Computed values

orthorhombic ScCrO3 in Pnma, (001) slab, 7.5 Å film by HSE06 (remark: not the ground state) -> surface energy 1.78 J/m²
orthorhombic RhCu5 in Cmmm, (100) slab, 7.3 Å film by HSE06 (remark: doubtful: it includes the strain energy of another functional's geometry) -> surface energy 1.58 J/m²
trigonal ordered Sr0.5Ca0.5AuZn in P-3m1, (11-20) slab, 11.3 Å film by HSE06 (remark: doubtful: it includes the strain energy of another functional's geometry) -> surface energy 0.78 J/m²
rhombohedral NiCu3 in R-3m, (11-20) slab, 6.2 Å film by EAM (force field) -> surface energy 2.43 J/m²
tetragonal CoNi5Cu4 in P4/mmm, (110) slab, 7.0 Å film by MACE-MPA-0 (machine-learned potential) -> surface energy 2.00 J/m²
orthorhombic ordered Hf0.5ZrTi0.5N in Amm2, (010) slab, 11.4 Å film by r2SCAN (remark: doubtful: it includes the strain energy of another functional's geometry) -> surface energy 2.39 J/m²
FeCo3Ga2 in P4/mmm, (101) surface, 10.8 Å film by vdW-DF-cx (remark: doubtful: it includes the strain energy of another functional's geometry) -> surface energy 2.95 J/m²
orthorhombic Mg2SiO4 in Fddd, (001) slab, 13.5 Å film by HSE06 -> surface energy 1.17 J/m²
monoclinic Zr3Cr2N5 in C2/m, (100) slab, 17.5 Å film by HSE06 (remark: doubtful: it includes the strain energy of another functional's geometry) -> surface energy 1.79 J/m²
orthorhombic MoRuAl4 in Cmmm, (010) slab, 4.2 Å film by vdW-DF-cx (remark: doubtful: it includes the strain energy of another functional's geometry) -> surface energy 1.60 J/m²
tetragonal Ti4FePd3 in P4/mmm, (110) slab, 8.0 Å film by HSE06 (remark: doubtful: it includes the strain energy of another functional's geometry) -> surface energy 1.94 J/m²
CuInSn in F-43m, (110) surface, 13.4 Å film by r2SCAN -> surface energy 0.64 J/m²
orthorhombic Co3Si in Cmcm, (100) slab, 9.3 Å film by r2SCAN+rVV10 (remark: doubtful: it includes the strain energy of another functional's geometry) -> surface energy 3.24 J/m²
monoclinic Au8Al in C2/m, (100) slab, 17.6 Å film by MACE-MPA-0 (machine-learned potential) -> surface energy 0.84 J/m²
rhombohedral MgSn2As2 in R-3m, (11-20) slab, 4.0 Å film by SG4 (remark: doubtful: it includes the strain energy of another functional's geometry) -> surface energy 0.60 J/m²
hexagonal Sc3Pt2Ag3 in P-62m, (10-10) slab, 12.5 Å film by rev-vdW-DF2 (remark: doubtful: it includes the strain energy of another functional's geometry) -> surface energy 1.88 J/m²
monoclinic V3WCr in C2/m, (001) slab, 17.5 Å film by PBEsol -> surface energy 3.22 J/m²
rhombohedral LaAg2Zn in R-3m, (11-20) slab, 9.1 Å film by r2SCAN+SOC (remark: doubtful: it includes the strain energy of another functional's geometry) -> surface energy 0.96 J/m²
orthorhombic Sr3SSe2 in Immm, (010) slab, 6.1 Å film by rSCAN (remark: doubtful: it includes the strain energy of another functional's geometry) -> surface energy 0.40 J/m²
Sr2Nb2O7 in C2/m, (110) surface, 16.9 Å film by HSE03 (remark: doubtful: it includes the strain energy of another functional's geometry) -> surface energy 0.52 J/m²
monoclinic CaAuBiSe3 in P21/m, (100) slab, 15.1 Å film by PBEsol+D3 (remark: doubtful: it includes the strain energy of another functional's geometry) -> surface energy 0.78 J/m²
monoclinic CoTi2Se4 in C2/m, (110) slab, 10.0 Å film by optB88-vdW (remark: doubtful: it includes the strain energy of another functional's geometry) -> surface energy 0.78 J/m²
cubic PdNiZnIn in F-43m, (110) slab, 4.3 Å film by MACE-MPA-0 (machine-learned potential) -> surface energy 0.90 J/m²
tetragonal Zr2Ti2VN5 in I4mm, (110) slab, 8.7 Å film by PBEsol -> surface energy 1.31 J/m²
monoclinic SrIrO4 in C2/c, (001) slab, 10.2 Å film by PBEsol -> surface energy 0.51 J/m²
hexagonal YbAuIn in P-62m, (10-10) slab, 13.5 Å film by HSE06 (remark: doubtful: it includes the strain energy of another functional's geometry) -> surface energy 0.89 J/m²
Sc2ZnGa in Fm-3m, (110) surface, 9.3 Å film by HSE06 (remark: doubtful: it includes the strain energy of another functional's geometry) -> surface energy 1.40 J/m²
tetragonal ordered Ti2Ge0.5Si0.5 in P4/mcc, (101) slab, 5.8 Å film by LDA (remark: doubtful: it includes the strain energy of another functional's geometry) -> surface energy 2.34 J/m²
trigonal Th2N2Se in P-3m1, (11-20) slab, 6.0 Å film by mBEEF (remark: doubtful: it includes the strain energy of another functional's geometry) -> surface energy 1.06 J/m²
tetragonal AgIn8 in I4/mmm, (101) slab, 8.2 Å film by HSE03 (remark: doubtful: it includes the strain energy of another functional's geometry) -> surface energy 0.37 J/m²
tetragonal CaLaS2 in P4/mmm, (110) slab, 17.2 Å film by HSE06 (remark: doubtful: it includes the strain energy of another functional's geometry) -> surface energy 0.53 J/m²
rhombohedral Pt3Cu4Al in R3m, (11-20) slab, 6.8 Å film by PBEsol -> surface energy 1.83 J/m²